Calculated properties

Q: What does r²SCAN give for the point defect v(Zr)⁰ in HfSc2TiZr4 (P4/mmm) (32-atom supercell)?
A: The average outward displacement of the defect's nearest neighbors is 0.038 Å and the greatest distance moved by any host atom is 0.187 Å.